Calculated properties

[r²SCAN] Sc2HfZrAs4 [P2/m]: Re ε_r at 633 nm wavelength = 6.8, ε_2 at 633 nm = 9.0